Simulation summary

Crystal; Space group; Case; Functional; Dimensionless e-ph coupling constant
Sc6O5; C2/m; -; linear response in r2SCAN; 0.74
SrCa₃ZnSi₇; P6̄m2, no. 187; spin-orbit: if heavy; linear response in r2SCAN; 1.37